Simulation summary

When a hexagonal Sc3Ru2IrAl3(10-10) slab (space group P-62m) (film thickness 5.9 Å) is calculated with HSE (remark: doubtful: it includes the strain energy of another functional's geometry), the surface energy per unit area is 1.75 J/m².
We ran WC on the (10-10) surface of Co2Ga2Ge (space group P-3m1) (6.8 Å film) (remark: doubtful: it includes the strain energy of another functional's geometry) and found that its surface energy per unit area is 1.92 J/m².
When a tetragonal Hf2CoN2(001) slab (space group I4/mmm) (film thickness 11.6 Å) is calculated with rMS-RPBEl (remark: doubtful: it includes the strain energy of another functional's geometry), the surface energy per unit area is 1.29 J/m².
When the (110) surface of Pd2AuZn (space group Fm-3m) (4.4 Å film) is calculated with PET-OMat-S (machine-learned potential), the surface energy per unit area is 1.04 J/m².
When a tetragonal Ti3Ru2Au(101) slab (space group P4/mmm) (film thickness 11.6 Å) is calculated with PET-OMat-S (machine-learned potential), the surface energy per unit area is 2.11 J/m².
When a tetragonal Cs4RhO4(100) slab (space group I4/m) (film thickness 8.6 Å) is calculated with WC (remark: not the ground state; doubtful: it includes the strain energy of another functional's geometry), the surface energy per unit area is 0.41 J/m².
When the (11-20) surface of Ba2AuCuAs2 (space group P-6m2) (4.4 Å film) is calculated with HSE (remark: doubtful: it includes the strain energy of another functional's geometry), the surface energy per unit area is 0.61 J/m².
When the (110) surface of Mg4Pd5Au (space group P4/mmm) (6.8 Å film) is calculated with GGA-PBEsol, the surface energy per unit area is 1.23 J/m².
We ran LDA on a rhombohedral Ta2Nb5(0001) slab (space group R-3m) (film thickness 6.6 Å) (remark: doubtful: it includes the strain energy of another functional's geometry) and found that its surface energy per unit area is 3.11 J/m².
When the (110) surface of TiTa2NbC4 (space group P4/mmm) (11.0 Å film) is calculated with r²SCAN, the surface energy per unit area is 1.70 J/m².
We ran HSE on a triclinic Cu7GaAl4(001) slab (space group P-1) (film thickness 12.6 Å) (remark: doubtful: it includes the strain energy of another functional's geometry) and found that its surface energy per unit area is 1.04 J/m².
When an orthorhombic YRuO3(100) slab (space group Pnma) (film thickness 8.7 Å) is calculated with vdW-DF-C09 (remark: doubtful: it includes the strain energy of another functional's geometry), the surface energy per unit area is 1.96 J/m².
When a tetragonal PdAuAl4(101) slab (space group P4/mmm) (film thickness 6.9 Å) is calculated with LDA (remark: doubtful: it includes the strain energy of another functional's geometry), the surface energy per unit area is 1.29 J/m².
We ran LDA on a tetragonal AgInSe2(110) slab (film thickness 4.3 Å) (remark: doubtful: it includes the strain energy of another functional's geometry) and found that its surface energy per unit area is 0.39 J/m².
When a monoclinic Mo2Sb3(100) slab (space group C2/m) (film thickness 17.8 Å) is calculated with r²SCAN, the surface energy per unit area is 0.60 J/m².
We ran MS1 on the (110) surface of K2NiF6 (space group Fm-3m) (11.4 Å film) (remark: doubtful: it includes the strain energy of another functional's geometry) and found that its surface energy per unit area is 0.21 J/m².
We ran MACE-MPA-0 (machine-learned potential) on the (001) surface of BaAgI3 (space group C2/m) (10.2 Å film) and found that its surface energy per unit area is 0.08 J/m².
When a tetragonal SrCo2GeP(100) slab (space group I4mm) (film thickness 3.8 Å) is calculated with r2SCAN+rVV10 (remark: doubtful: it includes the strain energy of another functional's geometry), the surface energy per unit area is 1.59 J/m².
When a trigonal ordered Mg0.5Hg0.5Te(11-20) slab (space group P3m1) (film thickness 9.2 Å) is calculated with r²SCAN, the surface energy per unit area is 0.23 J/m².
We ran HSE on the (0001) surface of Mg6RhAg2 (space group P-3m1) (8.7 Å film) (remark: doubtful: it includes the strain energy of another functional's geometry) and found that its surface energy per unit area is 0.90 J/m².
When a trigonal Ni2Zn2Ge(10-10) slab (space group P-3m1) (film thickness 6.8 Å) is calculated with LDA (remark: doubtful: it includes the strain energy of another functional's geometry), the surface energy per unit area is 1.96 J/m².
When a rhombohedral BaSrPdAl(11-20) slab (space group R3m) (film thickness 11.0 Å) is calculated with GGA-PBEsol, the surface energy per unit area is 0.61 J/m².
We ran LAK on the (010) surface of Ba2PtPd (space group P21/m) (6.9 Å film) (remark: doubtful: it includes the strain energy of another functional's geometry) and found that its surface energy per unit area is 0.49 J/m².
When the (11-20) surface of Cd5STe4 (space group R3m) (4.5 Å film) is calculated with r²SCAN, the surface energy per unit area is 0.22 J/m².